Task: estimate the HSE06 hybrid DFT result for a ruthenium interstitial defect in 4H-silicon carbide (space group P63mc) (4H polytype, charge -1, spin 1/2, about C1 symmetry, nucleus: Ru with 4 C at 2.00 to 2.17 Å and 6 Si at 2.16 to 2.48 Å, part of the defect and with the most spin) (remark: not checked against measurements).
Answer: ¹⁰¹Ru quadrupole coupling constant C_Q 105 MHz and asymmetry parameter of the electric-field-gradient (EFG) tensor 0.12